1. CO2 (Fm-3m): rev-vdW-DF2 formation energy 2.06 eV/atom